DFT results

Q: What does r2SCAN give for a single Pt ↔ Si site swap in CaPtSi (space group #198) (charge: 0)?
A: The formation energy of a close antisite pair is 2.47 eV.

Q: What does r2SCAN give for a single Fe ↔ La site swap in La₂Fe₂O₃S₂ (space group #139) (charge: 0)?
A: The formation energy of a close antisite pair is 3.28 eV.

Task: estimate the r2SCAN result for a single O ↔ Te site swap in α-tellurium dioxide (space group #92) (charge: 0).
Answer: formation energy of a close antisite pair 6.19 eV

Task: estimate the r2SCAN result for a single Ge ↔ Pd site swap in BaPdGe (space group #198) (charge: 0).
Answer: formation energy of a close antisite pair 1.55 eV

Task: estimate the r2SCAN result for Cu and Fe on each other's sites in Sr2CuFeO3S (space group P4/nmm) (charge: 0).
Answer: formation energy of a close antisite pair 2.22 eV

Q: What does r2SCAN give for a single Hf ↔ Nb site swap in HfNb₂Si₂ (space group #127) (charge: 0)?
A: The formation energy of a close antisite pair is 0.30 eV.

Task: estimate the r2SCAN result for a single O ↔ Pb site swap in tetragonal lead(II,IV) oxide (charge: 0) (remark: ends as another defect, in which an exchanged atom lies far from the site that it was given).
Answer: formation energy of a close antisite pair 5.57 eV

Task: estimate the r2SCAN result for a single Si ↔ Te site swap in Sc₇Si₂Te₂ (space group #44) (charge: 0).
Answer: formation energy of a close antisite pair 0.65 eV